DFT results

monoclinic HfO2 (space group P21/c), N on O's site next to a vacancy of O, on the O site with 3 Hf neighbours at a mean 2.08 Å and the O site with 3 Hf neighbours at a mean 2.08 Å, net spin 0 μB at charge +3 and 1 μB at charge +2, in a metastable form at charge +3
functional: HISS
remark: a lower electronic state was found; one charge is never the lowest (negative U); the carrier changes its orbital on the way; one vibration describes it poorly; the host also self-traps holes; such barriers missed their lab check, and real ones can be far lower
classical capture barrier from the configuration-coordinate curves (hole capture at charge +2): 0.23 eV
Marcus capture barrier (hole capture at charge +2): 0.17 eV

wurtzite AlN (space group P63mc), Re on Al's site, net spin 4 μB at charge 0 and 5 μB at charge -1, in a metastable form at charge 0
functional: r²SCAN
remark: such barriers missed their lab check, and real ones can be far lower
classical capture barrier from the configuration-coordinate curves (electron capture at charge 0): 0.10 eV
Marcus capture barrier (electron capture at charge 0): 0.07 eV
Marcus capture barrier (hole capture at charge -1): 1.84 eV